DFT results

Task: estimate the LDA+U result for neutral interstitial oxygen (O_i) in cuprite cuprous oxide (24 atoms/cell).
Answer: net spin magnetic moment per cell 2.001 μB and highest spin moment of any atom 0.469 μB

Task: estimate the hybrid DFT (HSE06) result for As substituting for S (site 1 of 6) in CdZnS2 [P3m1] (5.56% As) (remark: doubtful).
Answer: net spin magnetic moment per cell 0.000 μB and highest spin moment of any atom 0.000 μB

Task: estimate the DFT-LDA result for an indium dopant on a molybdenum site (In_Mo) (next to 3 Se and 3 Te) in ordered MoSe1.5Te0.5 [P3m1, trigonal] (1 in every 8 substituted) (remark: doubtful).
Answer: net spin magnetic moment per cell 0.000 μB and highest spin moment of any atom 0.000 μB

Task: estimate the DFT (PBEsol) result for a neutral O vacancy (site 2 of 2) in Sr2ZrTiO6 [I4/m] (40-atom cell) (remark: doubtful: the moment doesn't fit the electron count, so bands are partly filled on this k-mesh).
Answer: net spin magnetic moment per cell 1.608 μB and highest spin moment of any atom 0.114 μB

Q: What does DFT (r2SCAN) give for a neutral titanium monovacancy (V_Ti) in TiNbCo4 intermetallic [F-43m, cubic] (24 atoms/cell) (remark: doubtful)?
A: The net spin magnetic moment per cell is 19.98 μB.

Task: estimate the DFT (PBE) result for a fluorine dopant on an oxygen site (F_O) (site 4 of 5) in titanium orthosilicate [C2, monoclinic] (12.5% F doping).
Answer: net spin magnetic moment per cell 1 μB and highest spin moment of any atom 0.335 μB

Q: What does DFT (PBE) give for Sc substituting for Hf (site 4 of 5) in HfSiC2 [Cm] (10% Sc) (remark: doubtful)?
A: The net spin magnetic moment per cell is 0.119 μB and the highest spin moment of any atom is 0.015 μB.

Task: estimate the DFT (PBE) result for a neutral indium monovacancy (V_In) in ordered In0.5Ga0.5AlO3 [R3, rhombohedral] (40 atoms/cell).
Answer: net spin magnetic moment per cell 2.998 μB and highest spin moment of any atom 0.419 μB